First-principles data

HSE06 predicts that triclinic AsGa4In2N3Sb2 in #1 (remark: doubtful: it includes the strain energy of another functional's geometry) has a mixing energy relative to InGa2As2Sb and InGa2N2Sb in the Cm structure of 19.37 meV per atom.